First-principles data

Compound, Space group, Method, Remark, ΔH_mix relative to BaSiO3 (R-3m) and BaGeO3 (R-3m) [meV per atom]
rhombohedral Ba3GeO9Si2, R-3m, LDA, doubtful: the cell and its end members may not have kept one structure, 29.40